B3 beryllium selenide, biaxially strained by +2.4% in the (111) plane, cell otherwise fixed; GW (G₀W₀@HSE06); calculated band gap: 4.2 eV [expt.: unstrained BeSe (F-43m): band gap 4.2 eV]
Ta4CoSi (I422), -1.6% uniaxial strain along [110]; r2SCAN meta-GGA; mean transverse strain: 0.459 %
ZrNbMoRu (F-43m); MACE-MPA-0 (machine-learned potential); longitudinal speed of sound in a polycrystal: 6.088 km/s; transverse speed of sound in a polycrystal: 3.113 km/s; elastic Debye temperature: 402.6 K
MgIn3Ga2O8 (Imm2); BLYP (remark: doubtful: it includes the strain energy of another functional's geometry); energy of mixing from MgGa5O8 and MgIn5O8 in the F-43m structure: 22.99 meV/atom
HfSTe (R-3m); r2SCAN+D3(BJ); lowest optical phonon at the zone centre (negative if imaginary): 17.66 cm⁻¹
C2I4S2 (P21/c); r2SCAN+D3(BJ); mean electron mass: 0.80 electron masses
Sn5Pb3O12 (P1); HSE06 hybrid DFT; calculated band gap: 1.0 eV
SbNTe (P21/c); HSE06+D3(BJ); calculated smallest direct gap: 1.217 eV; hole mass (harmonic mean over directions): 0.255 m_e; shear modulus (Hill average): 5.46 GPa; Young's modulus (Hill average): 13.59 GPa; Poisson's ratio (Hill average): 0.244
WMo2S5Te (P3m1); HISS+SOC; calculated band gap: 0.2 eV
Ti2CN4 (P-3m1), on the lattice of Hf2CN4; SCAN+rVV10; calculated smallest direct gap: 1.664 eV
Cu2Ag (P4/nmm); AM05; density of states within about 0.2 eV of the Fermi level: 0.305 states/eV per atom
Ta2ZnAl (Amm2), biaxial ε∥ = +3%, (001) plane; r2SCAN meta-GGA (remark: without LO-TO splitting); top optical phonon: 360 cm⁻¹